{"compound": "zinc-blende BeSe", "space_group": "F-43m", "system": "Sn substituting for Be, 1 in 16", "method": "DFT-LDA", "remark": "doubtful: it includes the strain energy of another functional's geometry", "substitution energy E_sub [eV]": 3.5}
{"compound": "tetragonal FeIr₃", "space_group": "P4/mmm", "system": "Bi on the Ir site (site 2 of 2), 1-in-24 replacement", "method": "GGA-PBEsol", "substitution energy E_sub [eV]": 2.3}